Calculated properties

crystal; symmetry; theory; remark; result
Y₂In; P6₃/mmc, hexagonal; r2SCAN, for the best-conducting or the mean polarisation; above a zero of ε1 at 0.71 eV that is too damped to count; lowest plasmon excitation energy (polarization-averaged or polarized along the best-conducting direction) 12.78 eV
Au₃Si; I4/mmm, tetragonal; DFT-r2SCAN; -; average volume per atom 17.0 Å3/atom
SbSe₂; P3̄m1, trigonal; r2SCAN+rVV10, from the Fermi surface; -; average unscreened plasma frequency 3.77 eV
Mn₂InCr₃Se₈; R3̄m, rhombohedral; DFT-r2SCAN; -; lowest optic-mode frequency ω_opt,min 66 cm-1
YCu₄Si₂; P4₂/mnm, tetragonal; r2SCAN, with independent particles; -; "film extinction coefficient at 365 nm 2.29; film n at 365 nm 2.30"
chalcopyrite AuInTe₂; -; DFT-r2SCAN; -; "ρ 7.06 g/cm^3; energy relative to competing phases 39 meV atom⁻¹; cohesive energy of the solid 2.89 eV atom⁻¹; DOS(EF) 0.00 per eV per atom"
Fe₇Co; Im3̄m, cubic; DFT-r2SCAN; -; net magnetic moment μ 2.52 μB per atom
CsCl-type HfRu; -; DFT-r2SCAN; -; calculated energy gap 0.00 eV